When Ga5P4As (Imm2) is calculated with optB88-vdW, the hole effective mass (harmonic mean over directions) is 0.164 m0. We ran DFT (LDA) on Ta2O5 (C2/m) (-1.5% biaxial strain in the (001) plane) (remark: doubtful) and found that its hole effective mass (harmonic mean over directions) is 1.044 m0.